Simulation summary

Q: What does r²SCAN+U give for UNaK₂Br₆ (P2₁/c)?
A: The U spin moment magnitude (with SOC) is 2.68 Bohr magnetons and the total spin moment M_spin with spin–orbit coupling (SOC) is 2.90 μB per formula unit.

Task: estimate the r²SCAN+rVV10 result for EuCaRb₂Sb₂ (P4̄m2).
Answer: Eu spin moment magnitude (with SOC) 6.89 Bohr magnetons

Q: What does r2SCAN give for NpRbO₃ (Pm3̄m)?
A: The Np spin moment magnitude (with SOC) is 1.70 Bohr magnetons and the total spin moment M_spin with spin–orbit coupling (SOC) is 1.87 μB per formula unit.

Q: What does r²SCAN+U give for PaMnCd₂O₆ (P1̄)?
A: The Mn spin moment magnitude (with SOC) is 3.38 Bohr magnetons.

Q: What does r²SCAN+U give for U₄ThO₁₀ (C2)?
A: The U spin moment magnitude (with SOC) is 1.61 Bohr magnetons and the total spin moment M_spin with spin–orbit coupling (SOC) is 7.60 μB per formula unit.

Task: estimate the r2SCAN result for RuTa2O7F (Cmmm).
Answer: Ru spin moment magnitude (with SOC) 1.31 Bohr magnetons

Q: What does r2SCAN give for Pt₃Pd₃Mn₂ (Pmmm)?
A: The Mn spin moment magnitude (with SOC) is 4.10 Bohr magnetons.

Q: What does r²SCAN+rVV10 give for SnCe₂Br₈ (C2/m)?
A: The Ce spin moment magnitude (with SOC) is 0.99 Bohr magnetons.